Simulation summary

formula, space group, case, theory, remark, result, expt.
SnAgNd, P63mc, -, r2SCAN+rVV10, 4f moments left out, magnetization M 0.0 μ_B/atom, -
ZnBeGe2Sb4, I-42m, -, HSEsol, -, mass density 5.63 g cm⁻³; energy relative to competing phases 27 meV per atom, -
A15 trimolybdenum silicide, -, -, r2SCAN, -, modulus of elasticity in shear 140 GPa; E-modulus 357 GPa, Young's modulus = 294.2 GPa (293 K)
(110)-oriented Ni4Mg9Sm11 surface, Cmmm, slab: large, RPBE, -, ΔE_S (RPBE) -2.96 eV, -
V3Si2, P4/mbm, -, PBEsol, -, modulus of elasticity in shear 109 GPa; E-modulus 276 GPa, -
Cu4Si, I4/m, O interstitial defect (O_i), r2SCAN, -, binding energy of an extra oxygen atom to the host lattice 0.59 eV; effective volume of one added oxygen atom 12.6 Å^3; change in total magnetic moment of the cell on adding one O atom 0.00 μ_B, -
(100)-oriented ZnHg3S4 surface, P-43m, -, band alignment in G0W0 (on r2SCAN's bands), -, quasiparticle ionisation energy (IE) from G_0W_0 6.30 eV, -
CuZr4N2, Cmcm, temperature: 1600, "PET-MAD, by classical dynamics at 300 K", -, "linear CTE at 300 K (MD, universal potential) 9.0 ×10⁻⁶ K⁻¹", -
Zn3InGaO6, R3m, -, DD-r2SCANH with spin-orbit coupling, -, theoretical band gap Eg 3.7 eV, "Zn3InGaO6 (amorphous): optical gap = 2.95 eV (298 K, nominal target composition, film Zn content differs, Tauc plot)"
Pd3Si, Pnma, neutral vacancy on the Pd sublattice (V_Pd), r2SCAN, -, total magnetic moment change ΔM upon vacancy formation 0.00 μ_B, -
CoFeB2, Pmn21, -, r2SCAN, -, maximum local magnetic moment 1.86 μ_B; magnetization 0.49 T; abs((N_↑ − N_↓)/(N_↑ + N_↓)) at EF 58 %; ferromagnetic stabilization energy relative to the lowest competing magnetic order 8.1 meV per magnetic atom, -
Bi23TcTe24Se24, Cm, -, r2SCAN+rVV10, -, maximum local magnetic moment 1.86 μ_B; magnetization 0.01 T; abs((N_↑ − N_↓)/(N_↑ + N_↓)) at EF 7 %; ferromagnetic stabilization energy relative to the lowest competing magnetic order 8 meV per magnetic atom, -
TaHfSe, P4/nmm, -, rVV10, -, mass density 11.66 g cm⁻³; energy relative to competing phases 7 meV per atom; density of states at the Fermi level 0.74 per eV per atom, -
InZn2AsTe2, P3m1, neutral vacancy on the Te sublattice (V_Te), r2SCAN, -, total magnetic moment change ΔM upon vacancy formation 0.00 μ_B, -
Ir6Pa2B, Fm-3m, -, r2SCAN+rVV10, -, enthalpy of formation -0.8 eV atom⁻¹, -
Al2Ni3Ti, P-3m1, -, r2SCAN, -, magnetization M 0.0 μ_B/atom, -
(001)-oriented Cu3LiSi surface, Cmcm, -, RPBE, -, E_ads of CO (RPBE) -0.50 eV, -
ZrCu2Li2Se4, C2/m, -, HSE06, -, theoretical band gap Eg 0.5 eV, -
ZnAg2SiS4, Pc, -, HSE06, -, theoretical minimum direct band gap 3.11 eV, optical gap = 3.28 eV
ThFe2Co3, Cmmm, -, r2SCAN, -, modulus of elasticity in shear 41 GPa; E-modulus 111 GPa, -
cubic sodium selenoantimonate, -, -, G0W0@r2SCAN (with r2SCAN's spin-orbit coupling added), -, theoretical Eg^dir (G0W0+SOC) 2.57 eV; theoretical G0W0+SOC direct–fundamental gap difference 0.00 eV, -
tetragonal yttrium dicarbide, -, -, r2SCAN, -, mass density 4.49 g cm⁻³; cohesive energy 6.81 eV atom⁻¹; density of states at the Fermi level 0.247 per eV per atom, "density = 4.528 g/cm³ (CaC2 type), cohesive energy = 6.81 eV per atom (tetragonal, atomization energy from thermochemical data at 298 K)"
(11-23)-oriented Hf7Sr2O16 surface, R-3, -, r2SCAN, -, surface energy per unit area 1.0 J m-2, -
WCdMg2O6, R3, -, r2SCAN, -, enthalpy of formation -2.4 eV atom⁻¹, -
AgZnGaSe3, C2221, -, r2SCAN, -, magnetization M 0.0 μ_B/atom, -
(100)-oriented potassium thioantimonite surface, P213, -, r2SCAN+rVV10, about 0.7 eV more on a face of like energy, χ (semilocal DFT) 1.34 eV; E_vac − E_VBM (semilocal DFT) 4.35 eV, -
(201)-oriented NbTe3 surface, P21/m, -, r2SCAN+rVV10, -, vacuum work function 5.0 eV, -
LaBaH5, I41md, -, G0W0@r2SCAN, -, theoretical G0W0 band gap 3.03 eV, -
CuY2Sb4, P-4m2, -, r2SCAN, -, enthalpy of formation -0.8 eV atom⁻¹, -
(101)-oriented SnCd2SiP4 surface, I-4, -, r2SCAN+rVV10, -, surface energy per unit area 0.9 J m-2, -
(301)-oriented Co4Fe5 surface, I4/mmm, -, r2SCAN, -, surface energy per unit area 2.6 J m-2, -
Mg4BaGe2, P42/mnm, -, PBEsol, -, enthalpy of formation -0.4 eV atom⁻¹, -